Calculated properties

Calculations on the etch step XeF2(g) → F (on 3 Pd) + XeF (on 1 Pd) (XeF2 breaking its Xe-F bond) on bare Pd(111) (1.05 nm² cell) with rev-vdW-DF2//r²SCAN+rVV10 (remark: not checked against measurements; its electronic state is in doubt) yield a ΔE from the separated reactants to the product of -1.38 eV.
With r²SCAN+rVV10//rev-vdW-DF2, we obtain for the elementary step cyclo[CH(SiCl$_{3}$)CHCHCHCH]* → cyclo[CH(SiCl$_{2}$)CHCHCHCH]* + Cl* on the Ni/Si-terminated NiSi(111) surface (remark: not checked against measurements) a reaction energy at infinite separation of the adsorbed species of -1.24 eV.
With rev-vdW-DF2, we obtain for loss of one Cl atom from adsorbed SiCl$_{4}$ to the surface, forming SiCl$_{3}$* and Cl*, on Si-terminated TaSi$_{2}$(10$\bar{1}$2) (remark: not checked against measurements) a reaction energy at infinite separation of the adsorbed species of -1.07 eV.
Calculations on dissociation of adsorbed SiCl$_{2}$F into SiClF* and Cl* on Si-terminated t-MoSi$_{2}$(112) (tetragonal) with optB88-vdW//rev-vdW-DF2 (remark: not checked against measurements) yield a reaction energy at infinite separation of the adsorbed species of -0.18 eV.
With RPBE//rev-vdW-DF2, we obtain for the reaction Ru(dmbd)(CO)2* → Ru(dmbd)(CO)* + CO* on Ru(10-15) (dmbd: 2,3-dimethylbutadiene) (remark: this method puts whole depositions too far uphill; a bond is so stretched that an adsorbate may be little more than its pieces) a reaction energy at infinite separation of the adsorbed species of 0.04 eV.
With rev-vdW-DF2, we obtain for the reaction CH$_{3}$N(a) → CH$_{2}$N(a) + H(a) on Al-terminated γ-TiAl(110) (remark: not checked against measurements) a reaction energy at infinite separation of the adsorbed species of -0.18 eV.
Calculations on splitting of Mo(CH$_{3}$)Cl$_{3}$* into co-products MoCl$_{3}$* and CH$_{3}$* on the (111) face of molybdenum with r²SCAN+rVV10//rev-vdW-DF2 (remark: this method puts whole depositions too far uphill) yield a reaction energy at infinite separation of the adsorbed species of -0.56 eV.
Calculations on the reaction Ru(tmm)(CO)3 → Ru(tmm)(CO)2* + CO* (Ru(tmm)(CO)3 = tricarbonyl(trimethylenemethane)ruthenium) at a full inhibitor layer of butanethiol (bound by BuSH → C4H9S* + ½ H2; 5.4 per nm²), less one molecule per cell, on bare Pt(111) (1.67 nm² cell) with r²SCAN+rVV10 (remark: not checked against measurements) yield a reaction energy to the adsorbed products, relative to the separated reactants of -0.21 eV.
Calculations on Ta(NH)F$_{3}$* dissociation to Ta(NH)F$_{2}$* + F* over ε-TaN(10$\bar{1}$1) with N termination with r²SCAN+rVV10//rev-vdW-DF2 (remark: this method puts whole depositions too far uphill) yield a reaction energy at infinite separation of the adsorbed species of -0.49 eV.
With optB88-vdW//r²SCAN+rVV10, we obtain for the reaction Mo(NMe2)4 → C8H23MoN4* + H* (by C-H scission; Mo(NMe2)4 = tetrakis(dimethylamido)molybdenum) at a full inhibitor layer of (dimethylamino)trimethylsilane (bound by SiMe3(NMe2) → SiC5H14N* + ½ H2; 2.0 per nm²) on bare (110) face of tungsten (1.48 nm² surface unit cell) (remark: not checked against measurements; a product has no bond to the surface, and might desorb) a reaction energy to the adsorbed products, relative to the separated reactants of -0.83 eV.
With rev-vdW-DF2//r²SCAN+rVV10, we obtain for the reaction Mo(NMe2)4 → C8H23MoN4* + H* (by C-H scission; Mo(NMe2)4 = tetrakis(dimethylamido)molybdenum) on bare Cu(111) (0.88 nm² cell) (remark: not checked against measurements) an annealed-surface reaction energy, separated reactants to adsorbed products of -0.77 eV.
Calculations on the reaction OH* + BuSH → SBu* + H2O (BuSH = butanethiol) on amorphous InGaZnO$_{4}$ surface bearing 6.9 OH groups per nm² (1.16 nm² surface unit cell) with ωB97M-V//r²SCAN+rVV10 (remark: not checked against measurements; one patch of a glass that a learned potential made; the slab has a lower form) yield a reaction energy to the adsorbed products, relative to the separated reactants of -0.67 eV, a reaction energy to the fully separated products, referenced to the separated reactants of -0.40 eV and a by-product desorption energy of 0.28 eV.
With rev-vdW-DF2//r²SCAN+rVV10, we obtain for the reaction O-H* + SiCl4 → O-SiCl3* + HCl (first ligand exchange) on hydroxylated anatase TiO$_{2}$(001) surface with a terminal OH density of 4.7 nm⁻² (surface cell area 1.28 nm²) (remark: not checked against measurements) a reaction energy with both reactants and products at infinite separation of -0.36 eV, an energy of the adsorbed products relative to the separated reactants, before desorption of -0.67 eV and a product desorption energy of 0.32 eV.
With rev-vdW-DF2, we obtain for the conversion of adsorbed CH$_{3}$ and adsorbed oxygen into adsorbed CH$_{2}$ and adsorbed OH on Rh(211) (remark: not checked against measurements) a reaction energy at infinite separation of the adsorbed species of -0.19 eV.
With r²SCAN+rVV10, we obtain for the reaction O-SiH(NMe2)2* + H2O → O-SiH(NMe2)(OH)* + HNMe2 (co-reactant's ligand exchange; following O-H* + SiH(NMe2)3 → O-SiH(NMe2)2* + HNMe2; the grafted Si is bonded to one O of the surface) on hydroxylated α-cristobalite SiO$_{2}$(101) with 4.9 single silanols per nm² (surface cell area 1.63 nm²) (remark: not checked against measurements; other bonds change too) a reaction energy with both reactants and products at infinite separation of -0.43 eV.
With RPBE//rev-vdW-DF2, we obtain for the reaction CH3CH2CH2* → CH3CHCH2* + H* on Si-terminated CoSi2(111) (remark: not checked against measurements) a reaction energy at infinite separation of the adsorbed species of 0.82 eV.
With HSE06-D3(BJ)//r²SCAN+rVV10, we obtain for the reaction 2 Bi (top layer) → Bi2(g) + a dimer vacancy (desorption of a group V dimer) at the two atoms of one dimer (bare Bi and bare Bi) on adsorbate-free Bi-terminated Ge(001) surface with 2×1 periodicity (surface cell area 2.56 nm²) (remark: not checked against measurements; for the first to leave a perfect terrace) an E$_{rxn}$ to fully separated products of 5.23 eV.
Calculations on the reaction N2H4* → 2 NH2* on Ni(111) with RPBE//rev-vdW-DF2 (remark: not checked against measurements) yield a reaction energy at infinite separation of the adsorbed species of -1.36 eV.
Calculations on the reaction Ir(MeCp)(chd)* → Ir(cyclo[CH2CHCHCHCHCH])(MeCp)* + H* on Ir(211) (chd: 1,3-cyclohexadiene) with rev-vdW-DF2 (remark: this method puts whole depositions too far uphill; a pose with a barely broken bond is lower) yield a reaction energy at infinite separation of the adsorbed species of -1.24 eV.
With r²SCAN+rVV10//rev-vdW-DF2, we obtain for CH$_{3}$NH(a) → CH$_{3}$(a) + NH(a), RhAl(110), Al/Rh termination (remark: not checked against measurements) a reaction energy at infinite separation of the adsorbed species of -0.28 eV.
With HSE06-D3(BJ)//r²SCAN+rVV10, we obtain for the reaction [C5H9O2]* + Hf(NMe2)4 → NMe2* + [C5H9O2]Hf(NMe2)3* (Hf(NMe2)4 = tetrakis(dimethylamido)hafnium) at a full inhibitor layer of pivalic acid (bound by tBuCOOH + OH* → C5H9O2* + H2O; 3.3 per nm²) on amorphous HfO$_{2}$ surface bearing 6.7 OH groups per nm² (1.19 nm² surface unit cell) (remark: not checked against measurements; a chelated product may be lower; a product has no bond to the surface, and might desorb; one patch of a glass that a learned potential made) a reaction energy to the adsorbed products, relative to the separated reactants of 0.19 eV.
Calculations on the etch step (*Si)SiF3 + HCl(g) → *SiH + SiClF3(g) (HCl breaking the last Si-Si back bond; once the site has reacted with 2 HF) on Si(100) 2×1 with both atoms of every dimer bearing one H (surface unit cell of 1.18 nm²) with RPBE//r²SCAN+rVV10 (remark: not checked against measurements; other bonds change too; the product probably lies well above its usual form) yield an energy of the separated products relative to the separated reactants of -0.48 eV.
With r²SCAN on r²SCAN+rVV10 geometries, we obtain for the reaction Si-O + HBr → Si-Br + H-O of one molecule with one Si-O bond in phosphosilicate glass with one P to eight Si (modelled as Si32P4O74) (mean over 3 typical bonds) (remark: the same calculation in r2SCAN+rVV10 missed its lab check on reaction energies; the glass is a bond-switching model; at some sites the attacked bond doesn't fully break) a reaction energy ΔE referenced to the isolated molecule and the bare glass, negative if favorable of 1.41 eV.
With r²SCAN+rVV10//rev-vdW-DF2, we obtain for C2(ads) → 2 C(ads) on Mo$_{3}$Si(110) (Si termination) (remark: not checked against measurements) a reaction energy at infinite separation of the adsorbed species of 1.55 eV.
Calculations on the reaction SiCl$_{2}$CH$_{3}$* → CH$_{3}$* + SiCl$_{2}$* on Ru/Si-terminated CsCl-type RuSi(110) with rev-vdW-DF2 (remark: not checked against measurements) yield a reaction energy at infinite separation of the adsorbed species of 0.80 eV.
Calculations on SiI$_{3}$CH$_{2}$CHCH$_{2}$_ad → SiI$_{2}$CH$_{2}$CHCH$_{2}$_ad + I_ad on RhSi(011) (MnP-type, Si-terminated, axes b < a < c) with optB88-vdW//rev-vdW-DF2 (remark: not checked against measurements) yield a reaction energy at infinite separation of the adsorbed species of -1.46 eV.
With optB88-vdW//rev-vdW-DF2, we obtain for CH$_{2}$OH* → CH$_{2}$* + OH* on the Si-terminated C49-TiSi$_{2}$(021) surface (a < c < b) (remark: not checked against measurements) a reaction energy at infinite separation of the adsorbed species of -1.25 eV.
Calculations on bond scission in SiHI* yielding SiI* + H* on Si-terminated TiSi(210) (axes chosen so that b < c < a) with optB88-vdW//rev-vdW-DF2 (remark: not checked against measurements) yield a reaction energy at infinite separation of the adsorbed species of 0.28 eV.
Calculations on the reaction dmap* → CH3N(CH3)CH2C(CH3)O* + H* on Al/Ni-terminated NiAl(110) (dmap: 1-dimethylamino-2-propoxide) with rev-vdW-DF2 (remark: not checked against measurements) yield a reaction energy at infinite separation of the adsorbed species of 0.56 eV.
With r²SCAN+rVV10//rev-vdW-DF2, we obtain for the reaction Ti(N(CH3)2)Cp(NH)* → Ti(N(CH3)2)CpN* + H* on N/Ti-terminated TiN(100) (remark: this method puts whole depositions too far uphill) a reaction energy at infinite separation of the adsorbed species of 0.81 eV.
With RPBE//rev-vdW-DF2, we obtain for *Co(PF$_{3}$) → *Co + *PF$_{3}$ on CoSi(100), Co/Si-terminated (remark: this method puts whole depositions too far uphill) a reaction energy at infinite separation of the adsorbed species of -0.07 eV.
Calculations on the reaction CH3CH* → CH3C* + H* on Si-terminated ZrSi2(021) (axes c < a < b) with rev-vdW-DF2 (remark: not checked against measurements) yield a reaction energy at infinite separation of the adsorbed species of -0.27 eV.